DFT results

When a substrate-free layer, 0.65 nm thick, parallel to the (0001) plane of hexagonal osmium (Os) [P6<sub>3</sub>/mmc, hexagonal] (3 atomic layers, with 7.7 H atoms/nm² adsorbed in an ordered layer on the top face) is calculated with r2SCAN, the relaxed d_1,2 (top layer = 1) is 2.106 Å and the relaxed d_2,3 (top layer = 1) is 2.076 Å.
We ran RPBE//rev-vdW-DF2 on Al(CH3)3 adsorbed on Al-terminated RuAl(100) precovered with 1.9 chd per nm² (1.61 nm² cell, chd: 1,3-cyclohexadiene) (remark: the same calculation in rev-vdW-DF2 missed its lab check on clean surfaces) and found that its energy of adsorption (negative = exothermic) is -0.22 eV.
When the band of the wag of CH2 bonded to C and Ru (mixed with the bend of OH bonded to two Al; 2 modes per cell) at the reacting site after the step Ru(dmbd)(CO)3 → Ru(dmbd)(CO)2* + CO (dmbd = 2,3-dimethylbutadiene) on OH-terminated α-Al<sub>2</sub>O<sub>3</sub>(0001) with 15.3 bridging OH nm⁻² (1.4 nm² cell) is calculated with r2SCAN+rVV10 (remark: not checked against measurements; the product may have lower forms), the IR intensity per cell with the field normal to the surface is 12 km/mol.
We ran PBEsol (partly with r2SCAN force constants) + T-matrix and Boltzmann transport on a Ti atom occupying a C lattice site (Ti<sub>C</sub>) in 3C-carborundum (charge +1, 1 unpaired electron, Ti relaxed off the site, like an interstitial beside a vacancy, no free-carrier scattering, 1e20 defects/cm³) (remark: the same calculation in r2SCAN missed its lab check on dopants that give free carriers; the defect's scattering is probably a little low; leaves out scattering by the defect's spin or reorientation; may not be converged in the phonon mesh; from a small supercell, whose images affect the defect strongly; sensitive to a small gap between the defect's levels) and found that its 200 K lattice thermal conductivity is 253 W m⁻¹ K⁻¹, its 400 K lattice thermal conductivity is 134 W m⁻¹ K⁻¹ and its 600 K lattice thermal conductivity is 96.3 W m⁻¹ K⁻¹.